At the r2SCAN+rVV10 shifted to the HSE06 gap level, NaH3 [C2/m] shows an absorption threshold for vertical transitions at α = 1 μm⁻¹ of 4.95 eV, a calculated blueshift of the absorption onset from the bandgap of 1.01 eV, an absorption threshold for vertical transitions at α = 10 μm⁻¹ of 5.33 eV, an α_direct at λ = 589 nm of 0.00 per μm and an ideal solar conversion efficiency of a 0.5 micron thick PV cell without phonon-assisted absorption of 0.0 %.
At the r2SCAN meta-GGA level, tin-119 Mössbauer spectra of ordered PdSn0.5Si0.5 [#11] shows an isomer shift at Sn nuclei (CaSnO3 or SnO2 standard) of 2.03 mm/s, a Sn quadrupole splitting of 0.56 mm/s, an EFG Vzz (Sn) of -6.64 ×10²¹ V/m² and an EFG asymmetry (Sn) of 0.26.
At the r2SCAN+U shifted to the HSE06 gap level, BaMn2(P2O7)2 [#2] shows a RI (λ = 589 nm, ⊥ ab plane) of 1.63, a refractive index at 589 nm in a direction 45° from the a axis of 1.75 and a refractive index at 589 nm for light polarized at 29° to b of 1.80.
According to GW (G0W0 from r2SCAN), Cd3Se2S [#9] has a calculated direct band gap of 1.89 eV, a VBM quasiparticle weight Z of 0.77, a CBM quasiparticle weight Z of 0.80, a calculated energy gap including spin-orbit interaction of 1.81 eV and a calculated spin-orbit-corrected direct band-gap energy of 1.81 eV.
At the r2SCAN meta-GGA level, Ca5Ga2Al3Sn [#187] shows a width of the hyperbolic region of 0.00 eV and a mean imaginary part of the interband dielectric function from 800 to 2500 nm of 26.
According to r2SCAN meta-GGA, Ta3S2 [Aem2] has a Drude plasma frequency of 0.58 eV, a root mean square (RMS) electron velocity on the Fermi surface of 1.82 ×10⁵ m/s, an electrical resistivity times electron MFP of 292 ×10⁻¹⁶ Ω m², a min. plasma freq. of 0.24 eV, a largest intraband plasma frequency of 0.72 eV and a ρλ product along the best axis of 203 ×10⁻¹⁶ Ω m².
According to r2SCAN meta-GGA, TaRu2 [Pnma] has a formation energy from the elements of -0.32 eV/atom.
According to r2SCAN+rVV10, PdSbSe3 [P21/m] has a Fermi-level DOS projected onto Pd 4d orbitals (per eV per Pd atom) of 0.94, a Fermi-level DOS projected onto Sb 5s orbitals (per eV per Sb atom) of 0.092, a Fermi-level DOS projected onto Sb 5p orbitals (per eV per Sb atom) of 0.27 and a Fermi-level DOS projected onto Se 4p orbitals (per eV per Se atom) of 0.66.